r2SCAN + T-matrix and Boltzmann transport predicts that interstitial Ni in alpha-Al2O3 (R-3c) (neutral, averaged over directions) (remark: this method missed its lab check) has a threshold defect concentration (lowering the lattice thermal conductivity at 300 K by 10%) of 1.5e+19 cm⁻³ and a threshold defect concentration (lowering the lattice thermal conductivity at 300 K by 50%) of 2.1e+20 cm⁻³.

PBEsol (partly with r2SCAN force constants) + T-matrix and Boltzmann transport gives silicon-site strontium in β-Si3N4 (#176) (orientationally averaged, -2 charge state, Sr displaced on relaxation into an interstitial–vacancy-like pair, without phonon–carrier scattering) (remark: the same calculation in r2SCAN missed its lab check on dopants that give free carriers; the defect's scattering is probably a little low; this method makes the pure crystal's conductivity far too high; a defect's relative effect may be much too large) a threshold defect concentration (lowering the lattice thermal conductivity at 300 K by 10%) of 2.6e+18 cm⁻³ and a threshold defect concentration (lowering the lattice thermal conductivity at 300 K by 50%) of 3.7e+19 cm⁻³.

HSE06 (partly with r2SCAN force constants) + T-matrix and Boltzmann transport gives Ce on Zn's site in wurtzite ZnO (P63mc) (charge +2, no free-carrier scattering, averaged over directions) (remark: the same calculation in r2SCAN missed its lab check on dopants that give free carriers; the defect's scattering is probably a little low) a threshold defect concentration (lowering the lattice thermal conductivity at 300 K by 10%) of 4e+18 cm⁻³ and a threshold defect concentration (lowering the lattice thermal conductivity at 300 K by 50%) of 7.5e+19 cm⁻³.

PBEsol (partly with r2SCAN force constants) + T-matrix and Boltzmann transport gives silicon-site rhenium in 3C-SiC (#216) (defect charge +1, spin moment 2 μB, phonon-electron scattering not included) (remark: the same calculation in r2SCAN missed its lab check on dopants that give free carriers; the defect's scattering is probably a little low; leaves out scattering by the defect's spin or reorientation) a threshold defect concentration (lowering the lattice thermal conductivity at 300 K by 10%) of 1.5e+18 cm⁻³ and a threshold defect concentration (lowering the lattice thermal conductivity at 300 K by 50%) of 3.7e+19 cm⁻³.

HSE06 (partly with r2SCAN force constants) + T-matrix and Boltzmann transport gives interstitial carbon in ZB InP (defects of charge +2, ignoring scattering from mobile carriers) (remark: the same calculation in r2SCAN missed its lab check on dopants that give free carriers; the defect's scattering is probably a little low; from a small supercell, whose images affect the defect strongly) a threshold defect concentration (lowering the lattice thermal conductivity at 300 K by 10%) of 3.5e+17 cm⁻³ and a threshold defect concentration (lowering the lattice thermal conductivity at 300 K by 50%) of 9.9e+18 cm⁻³.

PBEsol (partly with r2SCAN force constants) + T-matrix and Boltzmann transport gives gallium-site manganese in beta-Ga2O3 (Ga octahedral site, q=+1, 3 unpaired spins, no phonon scattering by free carriers, average over directions) (remark: the same calculation in r2SCAN missed its lab check on dopants that give free carriers; the defect's scattering is probably a little low; leaves out scattering by the defect's spin or reorientation) a threshold defect concentration (lowering the lattice thermal conductivity at 300 K by 10%) of 2.3e+20 cm⁻³.

r2SCAN + T-matrix and Boltzmann transport predicts that interstitial carbon in cubic GaP (defect charge +1, spin moment 1 μB, phonon-electron scattering not included) (remark: this method missed its lab check on dopants that give free carriers; the defect's scattering is probably a little low; leaves out scattering by the defect's spin or reorientation) has a threshold defect concentration (lowering the lattice thermal conductivity at 300 K by 10%) of 1.8e+18 cm⁻³ and a threshold defect concentration (lowering the lattice thermal conductivity at 300 K by 50%) of 3.4e+19 cm⁻³.

PBEsol (partly with r2SCAN force constants) + T-matrix and Boltzmann transport predicts that interstitial nickel in bixbyite In2O3 (#206) (defect charge +2, spin moment 2 μB, phonon-electron scattering not included) (remark: the same calculation in r2SCAN missed its lab check on dopants that give free carriers; the defect's scattering is probably a little low; leaves out scattering by the defect's spin or reorientation) has a threshold defect concentration (lowering the lattice thermal conductivity at 300 K by 10%) of 4.5e+19 cm⁻³ and a threshold defect concentration (lowering the lattice thermal conductivity at 300 K by 50%) of 9.4e+20 cm⁻³.

PBEsol (partly with r2SCAN force constants) + T-matrix and Boltzmann transport gives aluminum-site tantalum in wurtzite AlN (+1 charge state with 1 unpaired spin, without phonon-carrier scattering, isotropic average) (remark: the same calculation in r2SCAN missed its lab check on dopants that give free carriers; the defect's scattering is probably a little low; leaves out scattering by the defect's spin or reorientation; from a small supercell, whose images affect the defect strongly; the force constants are rough; sensitive to a small gap between the defect's levels) a threshold defect concentration (lowering the lattice thermal conductivity at 300 K by 10%) of 1.3e+18 cm⁻³ and a threshold defect concentration (lowering the lattice thermal conductivity at 300 K by 50%) of 3.2e+19 cm⁻³.

HSE06 (partly with r2SCAN force constants) + T-matrix and Boltzmann transport gives P on Zn's site in ZnInGaO4 (R3m) (ordered model, charge +3, no free-carrier scattering, averaged over directions) (remark: the same calculation in r2SCAN missed its lab check on dopants that give free carriers; the defect's scattering is probably a little low; the real, disordered material conducts heat much less well) a threshold defect concentration (lowering the lattice thermal conductivity at 300 K by 10%) of 1.6e+19 cm⁻³ and a threshold defect concentration (lowering the lattice thermal conductivity at 300 K by 50%) of 3.3e+20 cm⁻³.